DFT results

Formula; Space group; System; Method; Remark; Result
ZrTaN; P4/nmm; -; PBEsol + SOC; -; energy of the highest-frequency phonon mode 73 meV
MgMn₂S₄; P2/m; -; r2SCAN meta-GGA; without LO-TO splitting; highest optical phonon frequency at Γ 380 cm-1
Al₂MoO₆; P4₂/mnm; -; r2SCAN meta-GGA; -; "phonon free energy Fph(50 K) 83 meV/atom; phonon free energy Fph(100 K) 82 meV/atom; phonon free energy Fph(200 K) 78 meV/atom; phonon free energy Fph(298 K) 67 meV/atom; phonon free energy Fph(600 K) 1 meV/atom; phonon free energy Fph(1000 K) -139 meV/atom"
Zn₂SeS; P3m1; -; r2SCAN meta-GGA; -; "strongest infrared line wavenumber 258 cm-1; infrared intensity IIR of the strongest IR-active phonon 375 km/mol; IR intensity summed over all modes 895 km/mol; highest polar longitudinal optical phonon frequency 334 cm-1"
KNaLaTaO₅; P4/nmm; at 300 K; r2SCAN meta-GGA; -; "grain-interior phonon thermal conductivity parallel to a at 100 nm grain size 2.3 W/(m K); lattice thermal conductivity κL of an individual 100 nm crystallite along the b axis 2.3 W/(m K); intragranular κ_lat along the c axis (grain size 100 nm) 1.4 W/(m K)"
strontium tellurite (SrTeO₃); P2₁/c; hole-type charge carriers; r²SCAN + SOC; The holes are so heavy that they may hop rather than move in bands, which the calculation assumes; "(S²σ/τ)_max at T = 300 K 15 ×10¹⁰ W/(m K² s); (S²σ/τ)_max at T = 600 K 19 ×10¹⁰ W/(m K² s); (S²σ/τ)_max at T = 900 K 18 ×10¹⁰ W/(m K² s)"
ZnNiSi₂O₆; C2/c; -; r²SCAN+U and HSE06; -; "electronic dielectric constant 3.04; ε_ionic 4.02; index of refraction 1.74; birefringence δ 0.043; reflectivity below the band gap 0.074; electronic polarisability 10.4 Å³ per formula unit"
Ag₂AlAsS₄; P1; -; r2SCAN meta-GGA; -; "maximum longitudinal piezoelectric coefficient e33* 0.55 C m⁻²; maximum d33 over all directions 21.2 pC/N; maximum shear piezoelectric coefficient d 32.5 pC/N; magnitude of the hydrostatic piezoelectric coefficient dh 19.5 pC/N; max. longitudinal piezo voltage constant g 220 mV m/N; maximum k_t² 10.4 %"
C15 NbCo₂; Fd-3m; at 600 K; r2SCAN meta-GGA; -; "phonon frequency below which 50% of the heat is carried 119 cm-1; phonon frequency below which 90% of the heat is carried 220 cm-1"
CuNbN2; R-3m; Cu 2p core level, reference: copper, in space group 225; r2SCAN meta-GGA; -; "binding energy EB (E_VBM = 0) 932.30 eV; binding energy shift ΔEB -0.40 eV; initial-state shift -0.86 eV; core-level shift due to final-state effects 0.45 eV"
CdZnTeSe; R3m; -; r2SCAN meta-GGA; -; "refractive index for light polarized perpendicular to the c axis 2.667; refractive index nc (E ∥ c) 2.671"
NdNiP; P63/mmc; -; r2SCAN meta-GGA; -; "Ni–P nearest-neighbor distance 2.28 Å; Nd–Ni nearest-neighbor distance 3.05 Å; Nd–P nearest-neighbor distance 3.05 Å"
Na₂CaP₄O₁₂; P4/nbm; conduction electrons; r²SCAN + SOC; -; "thermopower at 600 K for a doping level of 1e+18 cm⁻³ -498 uV/K; thermopower at 600 K for a doping level of 1e+19 cm⁻³ -302 uV/K; thermopower at 600 K for a doping level of 1e+20 cm⁻³ -128 uV/K"
Zn3MoN4; Pmn21; -; r2SCAN meta-GGA; -; low-frequency dielectric constant 14.0
lithium zinc thiophosphate (LiZnPS₄); I-4; -; r2SCAN meta-GGA; -; "u_rms,∥c(S, 298 K) 0.133 Å; root-mean-square displacement of sulfur perpendicular to the c axis at 298 K 0.113 Å"
Ge₂Sb₂Se₅; P-3m1; at 300 K; r²SCAN+rVV10; -; "heat-carrier mean free path (median) 6.3 nm; median group speed of heat-conducting phonon modes 1.4 km s⁻¹; median lifetime of the phonons responsible for heat conduction 4.8 ps"